First-principles data

a hydrogen-like model (on r2SCAN's band mass) run on BaAgSF [P4/nmm, tetragonal], silver monovacancy (remark: a hydrogen-like estimate) finished: DD-RSH-CAM acceptor transition level of the defect relative to the valence band maximum = 0.07 eV, min(E_T − E_V, E_C − E_T) for the deepest defect level in DD-RSH-CAM = 0.07 eV
r2SCAN, against HSE06's band edges run on Zn2HfO4 [C2/m, monoclinic], cobalt at an interstitial site finished: position of the defect's donor level below E_CBM = 0.29 eV, ionisation energy of the defect's deepest level with respect to the closer band edge = 1.83 eV
r²SCAN run on MoBe [Cmcm, orthorhombic] finished: ΔE_f = -0.23 eV/atom
DD-r2SCANH with spin-orbit coupling run on KNb3O8 [P2_1/m, monoclinic] finished: E_g^dir − E_g (DD-r2SCANH) = 0.07 eV
RPBE run on YNiSi [Pnma], (101) surface finished: E_ad of H using RPBE = -0.66 eV, ΔE_CO* (RPBE) = -1.596 eV, E_ads(H) − E_ads(CO) (RPBE) = 0.94 eV
r²SCAN run on Mg2PdCd2 [I4/mmm], (110) surface finished: specific surface energy = 0.75 J/m2
r2SCAN+rVV10 run on 4M-YSeF finished: B_0 = 76 GPa
r2SCAN+rVV10, with faces that a learned potential relaxed and DFT didn't run on BiCoO(AsO4) [P-1] finished: nanoparticle formation energy ΔE_f at a size of 5 nm, using slab models relaxed only with a machine-learned interatomic potential = -1.326 eV/atom
r²SCAN run on Ti4In2CN [P-3m1, trigonal] finished: average volume per atom = 14.7 Å3/atom
HSE06 run on RbTlS4 [P1, triclinic] finished: calculated VBM–CBM gap = 2.47 eV
HSE06 run on TlV4O8 [Cm] finished: calculated VBM–CBM gap = 1.64 eV
HSE06 (on a learned potential's structures, which DFT didn't relax again where its forces were small, with any size correction from that potential's own relaxations, and in HSE06's lattice) run on Fe2TiO5 [Cmcm] finished: E_m (Cu_i, lowest-barrier path, HSE06) = 0.581 eV